Simulation summary

Task: estimate the PBEsol result for P at the Mg position in calcium titanate-type MgAl2O4 (1 of 10 replaced).
Answer: energy of substitution 6.4 eV

Task: estimate the HSE06 result for B at the C position in CsC2O2 (C2/m, no. 12) (1 of 16 replaced) (remark: doubtful: it relaxed to a cell whose proportions differ from the given one's by over 8%).
Answer: energy of substitution -0.2 eV

Task: estimate the r2SCAN result for Si substituting for C in Ta2GaC MAX phase (P63/mmc) (1 in 8).
Answer: energy of substitution 4.1 eV

Q: What does PBEsol give for Y at the Sn position in Ca2SnO4 (Pbam, no. 55) (1 of 4 replaced)?
A: The energy of substitution is -2.1 eV.

Task: estimate the PET-OMat-S (machine-learned potential) result for P substituting for S (site 1 of 4) in TiMo3S4Se4 (P3m1) (1 in 16) (remark: doubtful: it includes the strain energy of another functional's geometry).
Answer: energy of substitution 1.4 eV

Q: What does BEEF-vdW give for Hg substituting for Zn in TaRh2Zn (I4/mmm) (1 in 8) (remark: doubtful: it includes the strain energy of another functional's geometry)?
A: The energy of substitution is 1.7 eV.

Q: What does r2SCAN-L give for Ag at the Mg position in MgWPt2 (P4/mmm, no. 123) (1 of 8 replaced) (remark: doubtful: it includes the strain energy of another functional's geometry)?
A: The energy of substitution is 0.9 eV.

Q: What does HSE06 give for Bi at the Sn position (site 4 of 5) in Sn7Ge2Si7 (P2, no. 3) (1 of 14 replaced)?
A: The energy of substitution is 1.2 eV.

Q: What does HSE06 give for Fe substituting for Ru in V5RuGe2 (P-4m2) (1 in 4)?
A: The energy of substitution is 2.3 eV.

Q: What does HSE06 give for Ni at the Cu position in Ti5Cu (Cmmm, no. 65) (1 of 6 replaced)?
A: The energy of substitution is -0.5 eV.

Q: What does MS0 give for Cl at the S position (site 4 of 4) in TaWV2S8 (P-6m2, no. 187) (1 of 24 replaced) (remark: doubtful: it includes the strain energy of another functional's geometry)?
A: The energy of substitution is 1.4 eV.

Task: estimate the PET-OMAD-S (machine-learned potential) result for Zn at the In position in Ba4In2O (I4_1/amd, no. 141) (1 of 8 replaced).
Answer: energy of substitution 1.0 eV

Task: estimate the r2SCAN+D3(BJ)-ATM result for Sn at the In position in SrIn2P2 (R-3m, no. 166) (1 of 14 replaced) (remark: doubtful).
Answer: energy of substitution 1.3 eV

Q: What does MACE-MPA-0 (machine-learned potential) give for As at the O position in scheelite HfGeO4 (1 of 16 replaced)?
A: The energy of substitution is 7.7 eV.

Task: estimate the SCAN+rVV10 result for Sb substituting for Ta (site 3 of 3) in Ta5NbN3 (R3) (1 in 20) (remark: doubtful: it includes the strain energy of another functional's geometry).
Answer: energy of substitution 3.2 eV

Q: What does GAM give for Pt at the Ag position in Y3Ag3SnSe8 (R-3m, no. 166) (1 of 6 replaced) (remark: doubtful: it includes the strain energy of another functional's geometry)?
A: The energy of substitution is 0.7 eV.

Q: What does vdW-DF-cx give for Ge at the Al position in Pb2AlTaO6 (R-3, no. 148) (1 of 4 replaced) (remark: doubtful: it includes the strain energy of another functional's geometry)?
A: The energy of substitution is 5.7 eV.

Q: What does HSE06 give for Sb at the As position (next to 6 Os and 3 Zr) in ZrOsAs (P31m, no. 157) (1 of 9 replaced)?
A: The energy of substitution is 0.9 eV.

Q: What does r2SCAN give for Ti at the Y position (site 2 of 2) in CaY2ZrP4 (P2/m, no. 10) (1 of 8 replaced)?
A: The energy of substitution is 1.1 eV.

Task: estimate the r2SCAN result for Sn at the Al position (next to 12 Al) in NiAl7 (Fm-3m, no. 225) (1 of 28 replaced).
Answer: energy of substitution 1.5 eV

Task: estimate the r2SCAN result for Mo at the Pt position (next to 3 Pt and 3 Te) in mitrofanovite Pt3Te4 (1 of 12 replaced).
Answer: energy of substitution 1.5 eV

Task: estimate the BEEF-vdW result for Mg at the In position (site 2 of 2) in In4AlSb5 (F222, no. 22) (1 of 12 replaced).
Answer: energy of substitution 0.1 eV

Q: What does r2SCAN give for Si at the In position (14-fold site) in Ca4MgIn3 (R-3m, no. 166) (1 of 12 replaced)?
A: The energy of substitution is 0.6 eV.

Task: estimate the WC result for Al at the Ga position (4-fold site) in Sr2Ni4Ga3Sn (C222, no. 21) (1 of 9 replaced) (remark: doubtful: it includes the strain energy of another functional's geometry).
Answer: energy of substitution 0.0 eV

Task: estimate the LDA result for Pt at the Pd position in Sr2PdSn3 (Fmmm, no. 69) (1 of 4 replaced).
Answer: energy of substitution 0.0 eV

Task: estimate the PET-OMAD-S (machine-learned potential) result for Sb at the P position (3-fold site) in Sr3Ag2Zn2P4 (P-3m1, no. 164) (1 of 12 replaced).
Answer: energy of substitution 0.7 eV

Task: estimate the PET-MAD-S 1.6+D3(BJ) (machine-learned potential) result for Ta at the Hf position in HfZr4Zn5 (P4/mmm, no. 123) (1 of 4 replaced).
Answer: energy of substitution 0.7 eV

Task: estimate the HSE06 result for Cd at the Ca position in Ca2CuO3 (Immm, no. 71) (1 of 10 replaced).
Answer: energy of substitution 4.2 eV

Task: estimate the PBEsol result for Sb at the Bi position (9-fold site) in Ba7Bi3O2 (I4/mmm, no. 139) (1 of 6 replaced).
Answer: energy of substitution -0.2 eV

Q: What does PET-MAD-S 1.6 (machine-learned potential) give for Ga at the Cd position in CdHg3Se4 (I-42m, no. 121) (1 of 4 replaced)?
A: The energy of substitution is 0.0 eV.

Task: estimate the r2SCAN+rVV10 result for Sb substituting for Sn in BaGaSnH (P3m1) (1 in 9) (remark: doubtful).
Answer: energy of substitution -0.1 eV

Q: What does HSE06 give for a substitutional Zr dopant in Pd (1 of 27 replaced)?
A: The energy of substitution is -5.2 eV.